First-principles data

Compound; Space group; System; Functional; Remark; Result; experimental value
tetragonal tungsten titanium oxide WTiO₄; I-4m2, tetragonal; (100)-oriented surface, thickness t = 7.8 Å; PBEsol; -; "average nearest-neighbor distance 1.884 angstrom; distance between the top and bottom atomic planes of the slab 6.747 angstrom; shortest interatomic distance d_min 1.786 angstrom"; -
monoclinic intermetallic Ni₃Cd₂Sn₂; C2/m, monoclinic; -; MACE-MPA-0 (machine-learned potential); -; "G_VRH 28.60 GPa; polycrystalline Young's modulus (Hill) 76.88 GPa"; -
fcc platinum; -; neutral interstitial hydrogen atom (Hᵢ), supercell of 27 atoms; r2SCAN; -; DOS within ~0.4 eV of E_F 1.330 states/eV per atom; -
orthorhombic lithium thiogallate (LiGaS₂); Pmn2₁, orthorhombic; (100)-oriented surface, thickness t = 13.3 Å; PBEsol; -; ionization potential (IP) 6.05 eV; -
trigonal Cd₂STe; P3m1, trigonal; (11-20)-oriented surface, thickness t = 4.3 Å; PBEsol; -; electron affinity χ 3.48 eV; -
rock-salt niobium carbide; -; neutral niobium vacancy defect (Vac(Nb)), supercell of 32 atoms; r2SCAN; -; "average outward breathing displacement of the defect's nearest neighbours 0.025 angstrom; largest atomic shift in the host crystal 0.068 angstrom"; -
hexagonal Hf₃As₂S₃; P-62m, hexagonal; (10-10)-oriented surface, thickness t = 18.6 Å; PW91; -; DOS within ~0.2 eV of E_F 0.143 states/eV per atom; -
monoclinic Ag₂ZnSiO₄; Pc, monoclinic; gallium substituting for silicon (Ga(Si)), 1 out of 4; r2SCAN; -; ΔE_sub 4.95 eV; -
zirconium disilicide (ZrSi₂); -; (001) film, approx. thickness 9 Å, Hf instead of the outermost Zr; PBE; -; "average nearest-neighbor distance 2.540 angstrom; geometric thickness (center to center of the outermost atoms) 7.633 angstrom; substituent–host NN distance in the slab 2.662 angstrom"; -
orthorhombic scandium zinc aluminum oxide ScZnAlO₄; Imma, orthorhombic; -; LDA; -; "lattice parameter a 5.789 angstrom; b 5.993 angstrom; unit cell dimension c 8.339 angstrom"; -
monoclinic lanthanum yttrium aluminum oxide La₂YAlO₆; P2₁, monoclinic; -; PBEsol; -; electron band mass 0.53 m₀; -
cobalt (Co); -; (111) film, ≈8-Å-thick layer; revPBE; -; "DOS within ~0.2 eV of E_F 0.734 states/eV per atom; spin polarisation of the electronic states near the Fermi level -60.36 %; highest spin moment of any atom 1.761 μ_B"; -
hexagonal HfTiSbP; P6₃mc, hexagonal; (11-20)-oriented surface, thickness t = 5.6 Å; PBE; -; surface energy per unit area 1.47 J/m^2; -
L12 FeNi₃; -; -; SCAN; -; net magnetic moment μ 1.33 μB per atom; saturation moment per atom 1.2 μB (Cu3Au type, ordered, approximate)
t-tellurium; -; -; PBE+D3(BJ); doubtful: the k-mesh, or the interpolation on it, may be too coarse; "lattice parameter a 4.329 angstrom; unit cell dimension c 6.067 angstrom"; a = 4.45, c = 5.93 Å (298 K)
orthorhombic CdHgPI; Pmm2, orthorhombic; neutral mercury vacancy defect (Vac(Hg)), supercell of 32 atoms; r2SCAN+rVV10; -; "cell spin magnetic moment 2 μ_B; highest spin moment of any atom 0.359 μ_B"; -
TaN; P63/mmc; (10-10) surface, 10.2 Å film; AM05; -; work function Φ 3.48 eV; TaN (phase not stated): work function 4.3 eV (film, approximate, gate metal)
cubic PtSiS; P2₁3, cubic; (001)-oriented surface, thickness t = 5.8 Å; PBE; -; "average nearest-neighbor distance 2.252 angstrom; distance between the top and bottom atomic planes of the slab 4.099 angstrom; shortest interatomic distance d_min 2.193 angstrom"; -
4H-zinc sulfide; -; (10-10)-oriented surface, thickness t = 10.0 Å; PBEsol+D3; -; electron affinity χ 4.10 eV; ZnS (phase not stated): electron affinity 3.9 eV (300 K)
alpha-titanium; -; (0001)-oriented surface, thickness t = 4.6 Å; PBEsol; -; "average nearest-neighbor distance 2.626 angstrom; distance between the top and bottom atomic planes of the slab 2.022 angstrom; shortest interatomic distance d_min 2.626 angstrom"; -
Al₂TeSe; -; arsenic substituting for tellurium (As(Te)) (site 3 of 3) in a sheet, dopant: As, 11.1%; PBE; -; electron affinity χ 5.01 eV; -
tetragonal sodium cadmium tin sulfide Na₂CdSnS₄; I-42m, tetragonal; (001)-oriented surface, thickness t = 16.4 Å; PBE; doubtful: it includes the strain energy of another functional's geometry; surface energy per unit area 0.66 J/m^2; -
trigonal Ga₄TeSe₂S; P3m1, trigonal; neutral gallium vacancy defect (Vac(Ga)) (site 2 of 4), supercell of 32 atoms; PBE+D4; doubtful; "cell spin magnetic moment 0.334 μ_B; highest spin moment of any atom 0.070 μ_B"; -
tetragonal intermetallic AgCuSn; I4/mmm, tetragonal; -; PBE; -; "lattice parameter a 4.226 angstrom; unit cell dimension c 12.79 angstrom; calculated density 8.437 g/cm^3; average nearest-neighbor distance 2.743 angstrom; shortest interatomic distance d_min 2.713 angstrom"; -